Calculations on carbon at an interstitial site in As₂Se₃ (No. 12) with HSE06 (remark: a lower state may be missing; this method missed its lab check) yield a transition level above valence band (+2/-2) of 0.50 eV and a transition level below conduction band (+2/-2) of 0.52 eV.
Calculations on silicon substituting for fluorine in CaF₂ (No. 225) with HSE06 (remark: the host's gap may be too narrow) yield a transition level above valence band (-2/-3) of 8.10 eV and a transition level below conduction band (-2/-3) of 1.34 eV.
With HSE06, we obtain for titanium at an interstitial site in HfZrO₄ (No. 65) (remark: a lower state may be missing; less sure for a partly filled d or f shell; a charge may not be stable; the carriers may be the host's own; the host's gap may be too narrow; this method missed its lab check) a transition level above valence band (-1/-2) of 5.14 eV and a transition level below conduction band (-1/-2) of 0.18 eV.
With G0W0@r2SCAN + r2SCAN relaxation energies, we obtain for Bi on Ta's site in B-Ta2O5 (C2/c) (remark: spin-orbit coupling matters here, and is left out; the host's gap is unsure; the carriers probably lie mostly on the host's atoms; not converged with the cell's size; not checked against measurements) a transition level above valence band (0/-2) of 2.24 eV.
Calculations on selenium substituting for nitrogen in β-Si₃N₄ (N site with Si coordination number 3 and average bond distance 1.73 Å, supercell moment 1 μB for charge +2, 0 μB for charge +1, metastable atomic arrangement for charge +1) with DD-r2SCAN yield a transition level above valence band (+2/+1) of 0.80 eV and a transition level below conduction band (+2/+1) of 6.15 eV.
With r2SCAN, we obtain for an added La atom in a-AlN (averaged over the lowest-energy site in each cell) (remark: not checked against measurements; a learned potential made the glass) a transition level above valence band (+3/+1) of 1.13 eV.
With HSE06, we obtain for Cu_Mo in free-standing monolayer 2H-MoSe₂ (remark: such values missed their lab check) a transition level above valence band (+1/0) of 0.19 eV, a transition level below conduction band (+1/0) of 1.78 eV, a transition level relative to the vacuum level (+1/0) of -5.53 eV, a transition level above valence band (0/-1) of 1.25 eV, a transition level below conduction band (0/-1) of 0.73 eV and a transition level relative to the vacuum level (0/-1) of -4.48 eV.
Calculations on Co_W in free-standing monolayer 2H-WSe₂ with r2SCAN+rVV10 (remark: such values missed their lab check) yield a transition level above valence band (+1/0) of 0.19 eV, a transition level below conduction band (+1/0) of 1.52 eV, a transition level relative to the vacuum level (+1/0) of -5.16 eV, a transition level above valence band (0/-1) of 1.10 eV, a transition level below conduction band (0/-1) of 0.61 eV and a transition level relative to the vacuum level (0/-1) of -4.25 eV.
Calculations on Ir on Hf's site in monoclinic HfO2 (P21/c) with HSE06 (remark: spin-orbit coupling matters here, and is left out; less sure for a partly filled d or f shell; the host's gap may be too narrow) yield a transition level above valence band (-1/-3) of 4.44 eV and a transition level below conduction band (-1/-3) of 1.24 eV.
Calculations on Na on Sr's site in cubic SrTiO3 (Pm-3m) with r2SCAN with HSE06 band edges (remark: the host's gap is unsure; the carriers probably lie mostly on the host's atoms; this method missed its lab check) yield a transition level above valence band (+1/-1) of 0.46 eV and a transition level below conduction band (+1/-1) of 2.87 eV.
With HSE06, we obtain for fluorine substituting for selenium in Ge₄Se₃S (No. 2) (alloy with ordered site occupancy, 2i crystallographic site with 3 adjacent germanium atoms, 2.57 Å away on average) (remark: this method missed its lab check) a transition level above valence band (+1/-1) of 0.95 eV and a transition level below conduction band (+1/-1) of 0.53 eV.
With HSE06, we obtain for hafnium substituting for aluminum in corundum (Al₂O₃) (remark: spin-orbit coupling matters here, and is left out; less sure for a partly filled d or f shell; a charge may not be stable; the host's gap may be too narrow; this method missed its lab check) a transition level above valence band (-1/-3) of 7.93 eV and a transition level below conduction band (-1/-3) of 0.18 eV.
Calculations on the in-layer Ni interstitial in free-standing GaSe monolayer with HSE06 (remark: the defect holds the carrier little better than the perfect sheet does; such values missed their lab check) yield a transition level above valence band (-1/-2) of 3.40 eV, a transition level below conduction band (-1/-2) of -0.56 eV and a transition level relative to the vacuum level (-1/-2) of -2.91 eV.
With DD-r2SCAN, we obtain for the sulfur vacancy in zinc blende ZnS (ground-state configuration in each charge state) (remark: not checked against measurements) a transition level above valence band (0/-1) of 3.31 eV, a pressure coefficient of the transition level's height above the valence band (0/-1) of -30 meV/GPa and a pressure coefficient of the transition level's depth below the conduction band (0/-1) of 92 meV/GPa.
With DD-r2SCAN, we obtain for rhodium at an interstitial site in 4H-SiC (spin magnetic moments of 1 and 0 μB in charge states 0 and -1, respectively) a transition level above valence band (0/-1) of 1.84 eV and a transition level below conduction band (0/-1) of 1.67 eV.
With r2SCAN with HSE06 band edges, we obtain for phosphorus substituting for oxygen in cubic Sc₂O₃ (No. 206) (remark: an unsure finite-size correction; the host's gap may be too narrow; this method missed its lab check) a transition level above valence band (+5/+3) of 2.39 eV and a transition level below conduction band (+5/+3) of 3.30 eV.